DFT results

GaAlNAs in Pmm2, no. 25; DFT (PBE); density of states within about 0.4 eV of the Fermi level: 0.142 states/eV per atom
Hf2Al3C4 in P63/mmc; vdW-DF-cx; density of states within about 0.4 eV of the Fermi level: 0.101 states/eV per atom
CdCo6Ge6 in P6/mmm; DFT (PBE); density of states within about 0.4 eV of the Fermi level: 0.628 states/eV per atom; shear modulus (Hill average): 65.18 GPa; Young's modulus (Hill average): 171.7 GPa; elastic constant C11: 263.2 GPa; elastic constant C12: 96.59 GPa; elastic constant C13: 82.12 GPa
Cr2WMoN4 in P3m1, no. 156; DFT-LDA; density of states within about 0.4 eV of the Fermi level: 0.538 states/eV per atom
CuAl2-type CrSb2, ferromagnetic (001) planes stacked antiferromagnetically; revTPSS; density of states within about 0.4 eV of the Fermi level: 0.827 states/eV per atom; largest spin moment on one atom: 3.001 μB [expt.: CrSb2 (marcasite/loellingite type, Pnnm): ordered moment = 1.94 μB (for Cr, 4 K, neutron diffraction)]
Sr3ZrTiRuO9 in P3m1, -1.6% uniaxial strain along [0001]; r2SCAN meta-GGA; density of states within about 0.4 eV of the Fermi level: 0.158 states/eV per atom; spin polarisation near the Fermi level: -99.11 %; largest spin moment on one atom: 1.111 μB
Au2In6Sn in P-3m1, no. 164, ordered, space group P-3m1, 17% unlike pairs; DFT (PBE) (remark: doubtful); density of states within about 0.4 eV of the Fermi level: 0.330 states/eV per atom
Li2NbSe2 in P-4m2, no. 115, ordered, space group P-4m2, 100% unlike pairs; rev-vdW-DF2; density of states within about 0.4 eV of the Fermi level: 0.758 states/eV per atom; energy relative to the P-4m2 order with 67% unlike pairs: -12.13 meV/atom
TiV2NbO8 in C2/m, +0.8% biaxial strain in the (010) plane; DFT (PBEsol); density of states within about 0.4 eV of the Fermi level: 0.484 states/eV per atom; spin polarisation near the Fermi level: 90.74 %; largest spin moment on one atom: 1.319 μB
MgSb2O5 in Cmcm, no. 63; DFT (PBEsol); density of states within about 0.4 eV of the Fermi level: 0.210 states/eV per atom
ZrNbRu2Si2 in Pm, no. 6, +1% (010) biaxial strain; DFT (PBEsol); density of states within about 0.4 eV of the Fermi level: 0.665 states/eV per atom; energy relative to the unstrained cell: 2.487 meV/atom; mean in-plane stress, positive in tension: 2.443 GPa
LiNiP2O7 in C2, no. 5, +1.6% (100) biaxial strain; AM05; density of states within about 0.4 eV of the Fermi level: 0.369 states/eV per atom; spin polarisation near the Fermi level: -1.48 %; largest spin moment on one atom: 0.858 μB
InB5P6 in Amm2, no. 38; GFN1-xTB (tight binding); density of states within about 0.4 eV of the Fermi level: 0.122 states/eV per atom
TaSiCSn in P3m1, no. 156; r2SCAN meta-GGA; density of states within about 0.4 eV of the Fermi level: 0.518 states/eV per atom
Mg10TlAs in Amm2, no. 38, same cell size and shape as Mg10AlAs; DFT (PBE); density of states within about 0.4 eV of the Fermi level: 0.379 states/eV per atom
K3Co2Cl7 in I4/mmm, no. 139; DFT (PBE) (remark: doubtful); density of states within about 0.4 eV of the Fermi level: 0.655 states/eV per atom; spin polarisation near the Fermi level: -83.46 %